Within DFT (LDA), anatase TiO₂ co-doped with 1 Nd on Ti and 1 F on O sites per 8 formula units (lowest-energy configuration found, zero stress) (remark: the same calculation in r2SCAN+rVV10 missed its lab check; the rutile cell is partly reconstructed; these methods wrongly put other TiO2 phases below rutile) is found to have a total energy with respect to the rutile phase of -81.7 meV per formula unit.

Within HSE06 on r2SCAN+rVV10 geometries, barium-doped TiO₂ anatase (1 Ba in place of titanium and 1 vacant oxygen site in 12 formula units) (lowest-energy configuration found, zero stress) (remark: the same calculation in r2SCAN+rVV10 missed its lab check; the rutile cell is probably only metastable; the rutile cell is partly reconstructed; the rutile cell can't hold a distortion that may lower it; the anatase cell is partly reconstructed; these methods wrongly put other TiO2 phases below rutile) is found to have a total energy with respect to the rutile phase of -199.7 meV per formula unit.

Mg/F co-substituted TiO₂ (α-PbO₂ type, 8 f.u., 1 Mg replacing Ti and 2 F replacing O) (lowest-energy configuration found, zero stress) was studied in DFT-PBEsol (remark: the same calculation in r2SCAN+rVV10 missed its lab check; these methods wrongly put other TiO2 phases below rutile; the α-PbO2-type cell's phonons weren't tested), where its total energy with respect to the rutile phase equals 2.5 meV per formula unit.

the α-PbO₂ phase of TiO₂ with 2 lutetium in place of titanium and 1 oxygen vacancy per 8 formula units (lowest-energy configuration found, zero stress) was studied in r2SCAN+rVV10 (remark: this method missed its lab check; the α-PbO2-type cell is probably only metastable; the α-PbO2-type cell is partly reconstructed; these methods wrongly put other TiO2 phases below rutile; the α-PbO2-type cell's phonons weren't tested), where its total energy with respect to the rutile phase equals -72.4 meV per formula unit.